{"compound": "ordered TiGa0.5Al0.5(110) slab", "space_group": "Pmmm", "system": "thickness t = 4.6 Å", "method": "GGA-PBE", "density of states within about 0.2 eV of the Fermi level [states/eV per atom]": 1.581}
{"compound": "B2CSe", "space_group": "R3m", "method": "rev-vdW-DF2", "volume [Å³ per atom]": 11.2}
{"compound": "ordered HgSe0.5S0.5", "space_group": "P-4m2", "method": "GGA-PBEsol", "highest zone-centre vibration of the computed cell [cm⁻¹]": 254.1, "energy of mixing from HgS and HgSe in the F-43m structure [meV/atom]": 4.963}
{"compound": "ordered GeS1.5Se0.5", "space_group": "R-3m", "method": "GGA-PBE", "volume [Å³ per atom]": 21.3}
{"compound": "MgIn5", "system": "(10-10) film, about 10 Å thick ({11-20} on the underlying hexagonal axes), with Al for the outermost In", "method": "r2SCAN+D3(BJ)-ATM", "work function [eV]": 3.97}
{"compound": "ordered Sc0.25In0.25Al0.5N", "space_group": "Pm", "system": "Ge_{N} (next to 3 Al and 1 In), substituted fraction x = 1/16", "method": "optB88-vdW", "calculated widest gap near the Fermi level [eV]": 0.889, "calculated gap between filled and empty levels [eV]": 0.067}
{"compound": "PbZnTe2", "space_group": "P63mc", "method": "LDA", "remark": "without LO-TO splitting", "top optical phonon [cm⁻¹]": 215}
{"compound": "PdIn", "space_group": "Pm-3m", "system": "Fe_{In}, substituted fraction x = 1/16", "method": "MACE-MPA-0 (machine-learned potential)", "substitution energy [eV]": 1.22}